crystal  symmetry  theory  remark  max. atomic moment [μB]  magnetisation μ0M [T]  min(E_non-FM) − EFM [meV per magnetic atom]
YCrB2O6  R-3, #148  HSE06  the magnetic order is undecided  2.49  0.00  0.0
Mn3OF5  C2/m, #12  r2SCAN  -  4.21  0.00  -28